SrPtSe6 (P-1)
functional: r2SCAN
E_f: -0.60 eV atom⁻¹

Mg4TaPN6 (Cm)
functional: optPBE-vdW
E_f: -1.13 eV atom⁻¹

YIrNiP2 (I-4m2)
functional: MACE-MPA-0 (machine-learned potential)
E_f: -0.89 eV atom⁻¹

BaCu4P2 (Cmmm)
functional: MACE-MPA-0 (machine-learned potential)
E_f: -0.42 eV atom⁻¹